compound	symmetry	case	theory	result	lab value
Fe-Pt-Zn compound FePt2Zn	P4/mmm, tetragonal	+1.2% (001) biaxial strain	SOGGA	electronic DOS in a window of about ±0.2 eV centered on the Fermi energy 0.457 states/eV per atom; avg. Fermi velocity vF 5.597 10⁵ m/s; degree of spin polarisation around EF -39.17 %; largest local magnetic moment (spin contribution) 2.981 μ_B; μ_orb of the most magnetic element 0.062 μ_B; E(ε) − E(0) 3.191 meV/atom	-
USeAs	P4/nmm	-	PBEsol+SOC	electronic DOS in a window of about ±0.2 eV centered on the Fermi energy 1.478 states/eV per atom; largest local magnetic moment (spin contribution) 1.649 μ_B; maximum magnitude of the site-projected orbital moment 2.188 μ_B	ordered moment = 1.5 μB (ZrSiS type, for U)
Sc-Pt-Al-Sn compound Sc2PtAl4Sn2	I4/mmm, tetragonal	-	TPSS	electronic DOS in a window of about ±0.2 eV centered on the Fermi energy 0.407 states/eV per atom	-
NbMoB2	Amm2	-	M06-SX	electronic DOS in a window of about ±0.2 eV centered on the Fermi energy 0.279 states/eV per atom; avg. Fermi velocity vF 7.733 10⁵ m/s	-
Au2Nb2S5Se	Cm, monoclinic	-	MS-B86bl	electronic DOS in a window of about ±0.2 eV centered on the Fermi energy 0.045 states/eV per atom	-
Hf-Rh-Co-Ga compound HfRhCoGa	F-43m, cubic	under +3.6% shear between [110] and [001]	rMS-RPBEl	electronic DOS in a window of about ±0.2 eV centered on the Fermi energy 0.291 states/eV per atom; avg. Fermi velocity vF 4.632 10⁵ m/s; degree of spin polarisation around EF 92.68 %; largest local magnetic moment (spin contribution) 1.117 μ_B	-
C2GeSi7	Imm2, orthorhombic	in the SnSi7C2 lattice	PBEsol	electronic DOS in a window of about ±0.2 eV centered on the Fermi energy 0.236 states/eV per atom	-
Ru-Cu-Al compound Ru2CuAl	P2/m, monoclinic	-	OFR2	electronic DOS in a window of about ±0.2 eV centered on the Fermi energy 0.948 states/eV per atom	-